Calculated properties

crystal, space group, functional, remark, formation energy referenced to the P3m1 phases of NiCo2Pd and NiCo2Pt [meV per atom]
Ni4Co8Pd3Pt, P3m1, HSE12s, doubtful: it includes the strain energy of another functional's geometry, -62.28
Ni4Co8PdPt3, P3m1, HSE12s, doubtful: it includes the strain energy of another functional's geometry, -37.17